DFT results

bare Cu(111), ordered monolayer of the alkyne C20H38 (R-C≡CH → RCC* + ½ H2, R = octadecyl) by BEEF-vdW on rev-vdW-DF2 geometries (remark: not checked against measurements; a small difference, which magnifies errors) => reaction energy per additional molecule as coverage goes from 3.64 to 4.55 nm⁻² (negative if favourable) -0.8 eV, reaction energy per additional molecule as coverage goes from 4.55 to 5.21 nm⁻² (negative if favourable) -0.3 eV